DFT results

| Crystal | Case | Theory | Remark | Zinc-67 hyperfine interaction along the principal axis of weakest coupling [MHz] | Middle ⁶⁷Zn A-tensor principal value (ordered by magnitude) [MHz] | Largest-magnitude principal value of the ⁶⁷Zn hyperfine tensor [MHz] |
|---|---|---|---|---|---|---|
| B4 zinc oxide | Mg_Zn–Ag_Zn center, charge 0, spin 1/2, about C1 symmetry, nucleus: Zn with 4 O at 1.96 to 1.99 Å, 3.06 Å from the atom with the most spin | HSE | the isotropic part lacks core polarization | -4.28 | -6.03 | -6.54 |